Simulation summary

TiTaAlC (titanium tantalum aluminum carbide) (space group P63mc, No. 186) was studied in DFT-PBE (remark: doubtful), where its energy relative to the P-3m1 ordering with 0% unlike pairs equals -32.11 meV/atom.